Calculated properties

formula; case; theory; remark; C_Q (e²qQ/h) of ¹⁷O [MHz]; asymmetry parameter η of the electric field gradient tensor
amorphous ternary oxide containing gallium and zinc in a mole ratio of 1 to 1; O atom (bonded to 2 Ga and 1 Zn at 1.84 to 2.07 Å), pristine structure from quench run 4; r2SCAN; "such values missed their lab check; a learned potential made the glass"; 5.74; 0.41